Calculated properties

Q: What does r²SCAN-L give for intermetallic Nb2TiAu2 (I4/mmm)?
A: The volume is 17.6 Å³/atom.

Q: What does PET-OMat-S (machine-learned potential) give for BaCa (Fd-3m)?
A: The volume is 51.0 Å³/atom.

Q: What does WC give for Mg3SiO (Pm-3m)?
A: The volume is 14.9 Å³/atom.

Task: estimate the AM05 result for intermetallic YV2Ga2 (I4/mmm) (at 5 GPa).
Answer: volume 16.4 Å³/atom

Task: estimate the PBEsol result for Ge9Si (R3m).
Answer: volume 22.5 Å³/atom

Q: What does MACE-MPA-0 (machine-learned potential) give for intermetallic Ti3Mn (Immm)?
A: The volume is 15.0 Å³/atom.

Task: estimate the GFN1-xTB (tight binding) result for Si2Ge3C (Imm2) (at 20 GPa).
Answer: volume 16.7 Å³/atom

Q: What does rev-vdW-DF2 give for intermetallic HfRuRhGa (F-43m) (+1.5% biaxial strain in the (001) plane)?
A: The volume is 15.4 Å³/atom.

Task: estimate the HSE06+D3(BJ) result for At6F3LaY2 (Cm).
Answer: volume 29.1 Å³/atom

Q: What does PBEsol give for Sn2PbSi (P3m1)?
A: The volume is 32.1 Å³/atom.

Task: estimate the SCAN+rVV10 result for MgPt2Ga (I4/mmm).
Answer: volume 14.4 Å³/atom

Task: estimate the LDA result for Cd4HgTe5 (cadmium mercury telluride) (R3m).
Answer: volume 32.6 Å³/atom